Simulation summary

HSE06-D3(BJ)//r2SCAN+rVV10 with a CCSD(T) cluster correction predicts that the etch step (*O)Si(OH)3 + H2O(g) + NH3(g) → *OH + NH3(g) + Si(OH)4(g) (H2O breaking the last Si-O back bond, with NH3 as the proton's relay; once the site has reacted with 2 H2O) on α-cristobalite SiO2 cut along the (101) plane and hydroxylated to 4.9 Q³ Si–OH groups per nm² (1.63 nm² surface cell) (remark: r2SCAN+rVV10 missed its lab check on barriers) has an activation barrier (from the adsorbed state) of 1.26 eV, a transition-state energy (relative to the separated reactants) of 0.08 eV, a reverse barrier (from an intermediate) of 0.88 eV and an overall barrier (largest rise from any state to a later one, desorption included) of 1.92 eV.